ordered Si0.5Ge0.5 [Pmma] ((010)-plane biaxial strain: +3%) was studied in revM11, where its calculated minimum direct band gap equals 4.805 eV. Within AM05, ZnMg2O3 [I4/mmm] is found to have a calculated band gap of 2.41 eV.